DFT results

Q: What does r²SCAN give for an O atom (bonded to 2 In and 1 Ga; 3.57 Å from the defect) at interstitial H (charge +1; as a hydroxyl; nearest metals Ga at 2.4 Å, Zn at 2.7 Å, In at 2.7 Å, Ga at 2.8 Å and In at 3.2 Å) in amorphous 3:2:1 indium-gallium-zinc oxide (remark: not checked against measurements; a learned potential made the glass; without the cell's charged background, about 0.2 eV higher per unit of positive charge; with the core hole its sign may differ)?
A: The initial-state O 1s core-level binding energy shift relative to the O average in the defect-free film is 0.01 eV and the change in the atom's initial-state O 1s binding energy on introducing the defect is 0.06 eV.

Q: What does r²SCAN give for an O atom (bonded to 3 In and 1 Ga; 2.49 Å from the defect) at an O vacancy (charge +2; the missing O was bonded to 2 In and 1 Ga; nearest metals Ga at 2.0 Å, In at 2.2 Å, In at 2.6 Å, In at 3.0 Å and Ga at 3.4 Å) in amorphous InGaO_x (In/Ga = 2/1) (remark: not checked against measurements; a learned potential made the glass; without the cell's charged background, about 0.2 eV higher per unit of positive charge; with the core hole its sign may differ)?
A: The initial-state O 1s core-level binding energy shift relative to the O average in the defect-free film is 0.38 eV and the change in the atom's initial-state O 1s binding energy on introducing the defect is 0.16 eV.

Q: What does r²SCAN give for an O atom (bonded to 1 In and 2 Zn; 3.85 Å from the defect) at an O vacancy holding two H (charge +2; as one H on metal and a hydroxyl; the missing O was bonded to 2 In, 1 Ga and 1 Zn; nearest metals In at 2.2 Å, Zn at 2.2 Å, In at 2.3 Å, Ga at 2.3 Å and In at 3.4 Å) in amorphous In-Ga-Zn oxide (In:Ga:Zn = 5:1:3) (remark: not checked against measurements; a learned potential made the glass; without the cell's charged background, about 0.2 eV higher per unit of positive charge; with the core hole its sign may differ)?
A: The initial-state O 1s core-level binding energy shift relative to the O average in the defect-free film is -0.76 eV and the change in the atom's initial-state O 1s binding energy on introducing the defect is -0.03 eV.

Task: estimate the r²SCAN result for an O atom (bonded to 1 In and 2 Ga; 2.64 Å from the defect) at an O vacancy with one H 2.1 Å away (charge -1; as H on metal; the missing O was bonded to 3 Ga; the metals nearest to the vacant site are Ga at 1.7 Å, In at 1.7 Å, Ga at 2.7 Å, Ga at 3.3 Å and Ga at 3.4 Å) in amorphous In-Ga oxide (In:Ga = 1:1) (remark: not checked against measurements; a learned potential made the glass; metals trap two of the electrons, and in HSE06 such forms are almost never as stable as charge +1; includes a lasting rearrangement of the glass; without the cell's charged background, about 0.2 eV higher per unit of positive charge; with the core hole its sign may differ).
Answer: initial-state O 1s core-level binding energy shift relative to the O average in the defect-free film -0.04 eV and change in the atom's initial-state O 1s binding energy on introducing the defect -0.13 eV

Q: What does r²SCAN give for an O atom (neighbours In at 2.19 Å (which has 6 O), In at 2.19 Å (6 O), In at 2.26 Å (6 O), In at 2.39 Å (6 O); 2.49 Å from the defect) at interstitial H (charge -1; as H on metal; nearest metals Zn at 1.6 Å, In at 1.9 Å, Zn at 2.1 Å, Zn at 2.6 Å and Zn at 3.2 Å) in amorphous InZnO_x (In/Zn = 1/2) (remark: not checked against measurements; a learned potential made the glass; usually not the lowest form at this charge; without the cell's charged background, about 0.2 eV higher per unit of positive charge; with the core hole its sign may differ)?
A: The initial-state O 1s core-level binding energy shift relative to the O average in the defect-free film is -0.67 eV and the change in the atom's initial-state O 1s binding energy on introducing the defect is -0.51 eV.

Task: estimate the r²SCAN result for an O atom (bonded to 3 Ga; 3.46 Å from the defect) at interstitial H (charge -1; as a hydroxyl; nearest metals Ga at 2.4 Å, Ga at 2.4 Å, Ga at 2.5 Å, In at 2.6 Å and Ga at 2.8 Å) in amorphous In-Ga-Zn oxide (In:Ga:Zn = 1:4:1) (remark: not checked against measurements; a learned potential made the glass; metals trap two of the electrons, and in HSE06 such forms are almost never as stable as charge +1; includes a lasting rearrangement of the glass; without the cell's charged background, about 0.2 eV higher per unit of positive charge; with the core hole its sign may differ).
Answer: initial-state O 1s core-level binding energy shift relative to the O average in the defect-free film 0.36 eV and change in the atom's initial-state O 1s binding energy on introducing the defect -0.34 eV

Task: estimate the r²SCAN result for an O atom (bonded to 4 In; 3.63 Å from the defect) at interstitial H (charge +1; as a hydroxyl; nearest metals Zn at 2.4 Å, In at 2.6 Å, Zn at 2.8 Å, In at 2.9 Å and In at 2.9 Å) in amorphous In-Zn oxide (In:Zn = 2:1) (remark: not checked against measurements; a learned potential made the glass; without the cell's charged background, about 0.2 eV higher per unit of positive charge; with the core hole its sign may differ).
Answer: initial-state O 1s core-level binding energy shift relative to the O average in the defect-free film -0.18 eV and change in the atom's initial-state O 1s binding energy on introducing the defect 0.21 eV

Q: What does r²SCAN give for an O atom (bonded to 2 In and 2 Ga; 3.56 Å from the defect) at interstitial H (charge -1; as H on metal; nearest metals Ga at 1.7 Å, In at 1.9 Å, Ga at 2.8 Å, Ga at 3.0 Å and Ga at 3.0 Å) in amorphous 2:3:1 indium-gallium-zinc oxide (remark: not checked against measurements; a learned potential made the glass; usually not the lowest form at this charge; without the cell's charged background, about 0.2 eV higher per unit of positive charge; with the core hole its sign may differ)?
A: The initial-state O 1s core-level binding energy shift relative to the O average in the defect-free film is -0.41 eV and the change in the atom's initial-state O 1s binding energy on introducing the defect is 0.05 eV.

Q: What does r²SCAN give for an O atom (bonded to 2 In, 1 Ga and 1 Zn; 3.87 Å from the defect) at an O vacancy holding one H (charge -1; as H on metal; the missing O was bonded to 1 In, 1 Ga and 1 Zn; nearest metals Zn at 1.7 Å, Ga at 1.7 Å, In at 2.3 Å, In at 2.8 Å and Zn at 3.2 Å) in amorphous In-Ga-Zn oxide (In:Ga:Zn = 2:1:3) (remark: not checked against measurements; a learned potential made the glass; it may ionize in a larger cell; metals trap two of the electrons, and in HSE06 such forms are almost never as stable as charge +1; without the cell's charged background, about 0.2 eV higher per unit of positive charge; with the core hole its sign may differ)?
A: The initial-state O 1s core-level binding energy shift relative to the O average in the defect-free film is -0.15 eV and the change in the atom's initial-state O 1s binding energy on introducing the defect is 0.03 eV.

Q: What does r²SCAN give for an O atom (bonded to 2 Ga and 1 Zn; 3.48 Å from the defect) at an O vacancy (charge 0; the missing O was bonded to 3 Ga and 1 Zn; nearest metals Ga at 1.6 Å, Ga at 1.8 Å, Ga at 2.1 Å, Zn at 2.7 Å and Ga at 3.5 Å) in amorphous Ga-Zn oxide (Ga:Zn = 5:1) (remark: not checked against measurements; a learned potential made the glass; with the core hole its sign may differ)?
A: The initial-state O 1s core-level binding energy shift relative to the O average in the defect-free film is -0.19 eV and the change in the atom's initial-state O 1s binding energy on introducing the defect is 0.28 eV.

Task: estimate the r²SCAN result for an O atom (bonded to 3 Ga; 3.68 Å from the defect) (the higher in shift of 2 such) at an O vacancy (charge 0; the missing O was bonded to 4 Ga; nearest metals Ga at 2.0 Å, Ga at 2.1 Å, Ga at 2.3 Å, Ga at 2.3 Å and Ga at 3.1 Å) in a-Ga2O3 (remark: not checked against measurements; a learned potential made the glass; with the core hole its sign may differ).
Answer: initial-state O 1s core-level binding energy shift relative to the O average in the defect-free film -0.28 eV and change in the atom's initial-state O 1s binding energy on introducing the defect 0.06 eV

Task: estimate the r²SCAN result for an O atom (bonded to 3 In and 1 Ga; 3.28 Å from the defect) at an O vacancy holding one H (charge -1; as H on metal; the missing O was bonded to 2 In, 1 Ga and 1 Zn; nearest metals In at 1.7 Å, Ga at 1.8 Å, Zn at 2.3 Å, In at 2.5 Å and Zn at 3.8 Å) in amorphous In-Ga-Zn oxide (In:Ga:Zn = 4:1:1) (remark: not checked against measurements; a learned potential made the glass; metals trap two of the electrons, and in HSE06 such forms are almost never as stable as charge +1; without the cell's charged background, about 0.2 eV higher per unit of positive charge; with the core hole its sign may differ).
Answer: initial-state O 1s core-level binding energy shift relative to the O average in the defect-free film 0.67 eV and change in the atom's initial-state O 1s binding energy on introducing the defect 0.13 eV

Q: What does r²SCAN give for an O atom (bonded to 2 Ga and 1 Zn; 3.20 Å from the defect) at an O vacancy (charge +2; the missing O was bonded to 1 In and 2 Zn; nearest metals Zn at 2.0 Å, In at 2.2 Å, Zn at 2.4 Å, Ga at 2.7 Å and Ga at 2.7 Å) in a-InGaZnO4 (remark: not checked against measurements; a learned potential made the glass; without the cell's charged background, about 0.2 eV higher per unit of positive charge; with the core hole its sign may differ)?
A: The initial-state O 1s core-level binding energy shift relative to the O average in the defect-free film is -0.05 eV and the change in the atom's initial-state O 1s binding energy on introducing the defect is -0.01 eV.

Q: What does r²SCAN give for an O atom (bonded to 1 Ga and 2 Zn; 1.47 Å from the defect) at interstitial H (charge -1; as a hydroxyl; nearest metals Ga at 2.3 Å, Zn at 2.4 Å, Zn at 2.6 Å, Zn at 2.7 Å and Zn at 2.9 Å) in amorphous GaZnO_x (Ga/Zn = 1/1) (remark: not checked against measurements; a learned potential made the glass; metals trap two of the electrons; without the cell's charged background, about 0.2 eV higher per unit of positive charge; with the core hole its sign may differ)?
A: The initial-state O 1s core-level binding energy shift relative to the O average in the defect-free film is -0.35 eV and the change in the atom's initial-state O 1s binding energy on introducing the defect is -0.26 eV.

Task: estimate the r²SCAN result for an O atom (bonded to 2 Ga and 1 Zn; 3.01 Å from the defect) at an O vacancy (charge +2; the missing O was bonded to 2 Ga and 1 Zn; nearest metals Ga at 2.0 Å, Zn at 2.5 Å, Zn at 3.1 Å, Ga at 3.2 Å and Zn at 3.4 Å) in amorphous In-Ga-Zn oxide (In:Ga:Zn = 1:3:6) (remark: not checked against measurements; a learned potential made the glass; includes a lasting rearrangement of the glass; without the cell's charged background, about 0.2 eV higher per unit of positive charge; with the core hole its sign may differ).
Answer: initial-state O 1s core-level binding energy shift relative to the O average in the defect-free film 0.04 eV and change in the atom's initial-state O 1s binding energy on introducing the defect 0.16 eV

Task: estimate the r²SCAN result for an O atom (bonded to 4 In; 2.45 Å from the defect) at interstitial H (charge -1; as H on metal; nearest metals In at 1.8 Å, In at 2.1 Å, In at 2.3 Å, In at 2.8 Å and In at 3.5 Å) in amorphous InGaO_x (In/Ga = 3/1) (remark: not checked against measurements; a learned potential made the glass; usually not the lowest form at this charge; without the cell's charged background, about 0.2 eV higher per unit of positive charge; with the core hole its sign may differ).
Answer: initial-state O 1s core-level binding energy shift relative to the O average in the defect-free film -0.33 eV and change in the atom's initial-state O 1s binding energy on introducing the defect -0.46 eV